Simulation summary

* indium bismuth selenide In5BiSe [P-1]: r2SCAN+rVV10 volume 27 Å³ per atom
* iron cobalt nickel boride FeCo3Ni3B3 [P6_3mc], double counting: fixed, bands: r2scan, kelvin: 600: r2SCAN+DMFT at 600 K with a fixed double counting magnetic-ion contribution to the states at the poorer edge of the DMFT gap (0 if there is no gap or a wide band sets it) 0.00 %
* praseodymium zinc manganese nitride PrZn3MnN4 [C2/m]: r2SCAN meta-GGA (remark: 4f moments left out) maximum magnetic moment on an individual atom 2.90 μB, magnetic polarization J 0.00 T, magnitude of the spin polarisation P at the Fermi energy 0.00 %, energetic preference for ferromagnetism over the lowest-lying alternative ordering -243 meV per magnetic atom
* Sc-Ni-Ga compound Sc8Ni5Ga3 [Pm-3m], (111) face, without spin polarization: GGA-PBEsol surface energy 1.5 J/m²